Calculated properties

At the DFT (r2SCAN) level, V5MoN6 (P-62m) shows a shear modulus of 281 GPa and a Young's modulus of 668 GPa.

At the DFT (r2SCAN) level, rhombohedral Pd<sub>5</sub>SbTe<sub>4</sub> (R-3m) shows a shear modulus of 19 GPa and a Young's modulus of 54 GPa.

At the DFT (r2SCAN) level, MoOs3Si4 (R3) shows a shear modulus of 93 GPa and a Young's modulus of 246 GPa.

At the DFT-PBEsol level, orthorhombic Ir<sub>2</sub>PtKO<sub>6</sub> (Cmmm) shows a shear modulus of 80 GPa and a Young's modulus of 212 GPa.

According to DFT (r2SCAN), orthorhombic Nb<sub>3</sub>Ta<sub>3</sub>SrBa<sub>4</sub>CsO<sub>18</sub> (Pmm2) has a shear modulus of 103 GPa and a Young's modulus of 261 GPa.

According to DFT (r2SCAN), MgZnSi2As4 (I-4) has a shear modulus of 39 GPa and a Young's modulus of 98 GPa.

According to DFT (r2SCAN), SrCa3Te4 (Pm-3m) has a shear modulus of 25 GPa and a Young's modulus of 62 GPa.

According to DFT (r2SCAN), trigonal Zr<sub>6</sub>AlN<sub>8</sub> (P3m1) has a shear modulus of 105 GPa and a Young's modulus of 268 GPa.